- copper (Cu): DFT (PBEsol) bulk modulus 164 GPa [experiment: bulk modulus 139 GPa (extrapolated to 0 K)]
- Zr3Si3N8 [R-3m]: DFT (PBE) calculated band gap 0.00 eV